P substituting for Si in atomic plane 3 of the interface between amorphous Ti0.50(Si,Ge)0.50 and Si0.5Ge0.5 (site 1, coordinated by 2 Ge and 2 Si, sample 2) | HSE06 + SOC | E_seg relative to the bulk -0.77 eV | change in electron Schottky barrier height -0.367 eV
antimony dopant replacing silicon at site 6 of atomic plane 4 (coordinated by 4 Si) at the interface between silicon and amorphous Ti0.50Si0.50, wide sample 6 | r2SCAN (VASP, relaxed, k points: 3, spin orbit: False) | E_seg relative to the bulk -0.49 eV | change in electron Schottky barrier height -0.381 eV | extra volume due to the impurity atom 6.99 Å3
B-doped a-Ti0.50Si0.50/Si contact sample 14 (dopant on Si site 4, layer 2, coordination: 3 Ti + 3 Si) | HSE06 + SOC | E_seg relative to the bulk -0.75 eV | change in electron Schottky barrier height 0.216 eV
B substituting for Si in atomic plane 4 of the interface between amorphous Ti0.62(Si,Ge)0.38 and Si0.5Ge0.5 (site 2, coordinated by 2 Ge and 2 Si, sample 1) | r2SCAN (our DFT code, on VASP's structure) | E_seg relative to the bulk -0.11 eV | change in electron Schottky barrier height 0.680 eV
arsenic substituted for germanium on the film side of the interface between amorphous Ti0.50(Si,Ge)0.50 and the Si0.5Ge0.5 substrate (sample 11, site 3, surrounded by 1 Ti and 3 Ge) | HSE06 (our DFT code, unrelaxed, k points: 2) | E_seg relative to the bulk -1.16 eV | change in electron Schottky barrier height -0.105 eV
Al substituting for Si in plane 2 (site 2, 4 Si neighbors) at the a-Ti0.33Si0.67/Si interface, sample 4 | r2SCAN (VASP, relaxed, k points: 4) | E_seg relative to the bulk -0.54 eV | change in electron Schottky barrier height 0.360 eV | extra volume due to the impurity atom 1.60 Å3
substitutional Ga on Si site 6 (2 Ti and 4 Si neighbours) in plane 2 of the a-Ti0.50Si0.50/Si contact (wide sample 3) | r2SCAN (VASP, relaxed, k points: 3) | E_seg relative to the bulk -1.07 eV | change in electron Schottky barrier height 0.061 eV | extra volume due to the impurity atom 5.00 Å3